DFT results

compound	space group	case	theory	remark	result
KTeOF3	P21	-	HSE06 hybrid DFT	-	calculated electronic band gap 5.93 eV
Ba3Gd4O9	R32	-	HSE06, on the structure from r²SCAN, of the electrons alone, at long wavelengths	-	optical birefringence from the HSE06 hybrid functional 0.013; HSE06 refractive index 1.944
LiAl3SiSb2	#156	-	DD-RSH-CAM with spin-orbit coupling	-	calculated Eg^dir − Eg (DD-RSH-CAM) 0.88 eV
In2SnTe2Se2	#164	-	r²SCAN+rVV10	-	G-modulus 11 GPa; elastic modulus (E) 30 GPa
Lu2Ir5InB2	#127	-	DFT (PBEsol)	-	formation enthalpy -0.72 eV per atom
Ti5PS4	#187	-	DFT (PBEsol)	-	G-modulus 112 GPa; elastic modulus (E) 271 GPa
TiNbAlB6	P-6m2	-	r2SCAN meta-GGA	-	theoretical density 4.94 g/cm^3; energy above the convex hull of competing phases 32 meV/atom; crystal binding energy relative to isolated atoms 6.39 eV per atom; electronic DOS g(EF) 0.17 per eV per atom
V3Co2PN	#227	-	DFT (PBEsol)	-	net spin moment 0.00 μB/atom
rutile-type CuF2	#136	-	HSE06 hybrid DFT	-	highest Γ-point phonon frequency without LO–TO splitting (HSE06) 499 cm-1; HSE06 integrated intensity of the strongest infrared band 283 km/mol per formula unit; ΣI_IR/V (all modes, HSE06) 15.02 km/mol per Å³; fraction of the total IR intensity in the strongest line (HSE06) 49 %; strongest IR-active phonon frequency from the HSE06 hybrid functional 416 cm-1
MgNbB4	#191	-	r2SCAN meta-GGA	-	volume per atom 9.4 Å^3/atom
CsW2(NO2)F14	#205	-	r²SCAN+rVV10	-	net spin moment 0.00 μB/atom
BAsO3	Pna21	-	r2SCAN meta-GGA	-	static dielectric constant κ 4.4
MAX-phase Hf2SnN	-	spin-orbit: if heavy	the Boltzmann equation for a metal (on r²SCAN's electron-phonon coupling, with PBEsol's spin-orbit correction)	-	r2SCAN electron-phonon resistivity at 300 K, SOC-corrected where applicable 18.62 μΩ·cm; intrinsic (phonon-limited) resistivity along the easy transport direction at 300 K 14.26 μΩ·cm; electrical resistivity anisotropy ratio (max/min) 3.36; r2SCAN electron mean free path at 300 K, including any spin-orbit correction 7.1 nm; r2SCAN Drude scattering time τ of electrons at 300 K, including any SOC correction 8.6 fs; r2SCAN square-wire resistivity ρ (w = 8 nm, T = 300 K, any SOC correction included) 21.9 μΩ·cm
CuSi2BAs4	#82	-	r2SCAN meta-GGA	-	net spin moment 0.00 μB/atom
TaV3O7	P1	-	r²SCAN+U	-	volume per atom 10.8 Å^3/atom
Rb2BaHf4Ge3O16	#8	(110)-oriented surface	r2SCAN meta-GGA	may be polar	surface formation energy 0.79 J m⁻²